Simulation summary

monoclinic Tm2Ge3Te6 in C2, No. 5 / r2SCAN+rVV10 (remark: 4f levels left out) / theoretical electronic band gap 1.2 eV
orthorhombic RuCu2S3 in Pca21, No. 29 / r2SCAN+rVV10 / formation energy per atom -0.4 eV atom⁻¹